| Crystal | Symmetry | Functional | Formation enthalpy [eV/atom] | experiment |
|---|---|---|---|---|
| monoclinic Sc2Ti2N3 | C2/m, No. 12 | r2SCAN meta-GGA | -1.83 | - |
| tetragonal FeSb2O6 | P42/mnm, No. 136 | r2SCAN meta-GGA | -1.55 | - |
| Ba3Ir2H12 | P-3m1 | r2SCAN meta-GGA | -0.67 | - |
| tetragonal manganese(II,III) oxide | I41/amd, No. 141 | r²SCAN+U | -2.06 | formation enthalpy = -1380 kJ/mol (298 K) |
| cubic ScNi4Au | F-43m, No. 216 | r2SCAN meta-GGA | -0.38 | - |
| monoclinic RhSbSe4 | C2/m, No. 12 | r²SCAN+rVV10 | -0.41 | - |
| NaErO2 | C2/c | r2SCAN meta-GGA | -3.12 | - |
| trigonal barium aluminosilicate | P-3, No. 147 | r2SCAN meta-GGA | -3.27 | BaAl2Si2O8 (phase not stated): formation enthalpy = -4222.1 kJ/mol (298 K) |
| Ba3Co10O17 | R-3m | r²SCAN+U | -1.60 | - |
| rhombohedral calcium nitride chloride | R-3m, No. 166 | r2SCAN meta-GGA | -1.83 | - |
| double perovskite Sr2DyRuO6 | - | r2SCAN meta-GGA | -2.74 | - |
| cubic Ba2CaSeO6 | Fm-3m, No. 225 | r2SCAN meta-GGA | -2.38 | - |
| Rb2HgSnTe4 | I-42m | r²SCAN+rVV10 | -0.70 | - |
| monoclinic TlBS3 | P21/c, No. 14 | r2SCAN meta-GGA | -0.45 | - |
| In5As3S3 | Pmm2 | r²SCAN+rVV10 | -0.49 | - |
| monoclinic DySCl | P21/c, No. 14 | r2SCAN meta-GGA | -2.53 | - |
| monoclinic MgFeSi2O6 | C2/c, No. 15 | r²SCAN+U | -2.80 | MgFeSi2O6 (hypersthene, Pbca): formation enthalpy = -658.6 kcal/mol |
| rhombohedral BaMn(SO4)2 | R-3, No. 148 | r²SCAN+U | -2.19 | - |
| rhombohedral Bi3In3Se8 | R-3m, No. 166 | r²SCAN+rVV10 | -0.46 | - |
| tetragonal Ce3Ni2B2N3 | I4/mmm, No. 139 | r2SCAN meta-GGA | -1.23 | - |
| triclinic Sr(PF6)F | P-1, No. 2 | r2SCAN meta-GGA | -3.33 | - |
| rhombohedral YAgO2 | R-3m, No. 166 | r2SCAN meta-GGA | -2.48 | - |
| trigonal bismuth monosulfide | P-3m1, No. 164 | r²SCAN+rVV10 | -0.34 | - |
| rhombohedral Al2(CN2)3 | R-3c, No. 167 | r2SCAN meta-GGA | -0.53 | - |
| monoclinic In(TeO3)F | P21/c, No. 14 | r²SCAN+rVV10 | -1.77 | - |
| rhombohedral CuScTe2 | R3m, No. 160 | r²SCAN+rVV10 | -0.92 | - |
| Pd3Se4 | Fd-3m | r2SCAN meta-GGA | -0.33 | - |
| orthorhombic Sc3P2 | Pnma, No. 62 | r2SCAN meta-GGA | -1.41 | - |
| rhombohedral Ba4CoRe2O12 | R-3m, No. 166 | r²SCAN+U | -2.57 | - |
| orthorhombic sodium amide | - | r2SCAN meta-GGA | -0.41 | formation enthalpy = -28.4 kcal/mol, or -0.308 eV/atom (298 K) |
| tetragonal protactinium tetrachloride | I41/amd, No. 141 | r²SCAN+rVV10 | -2.29 | formation enthalpy = -1043.1 kJ/mol (298 K) |
| tetragonal BiGaTeCl4 | I-4, No. 82 | r²SCAN+rVV10 | -1.11 | - |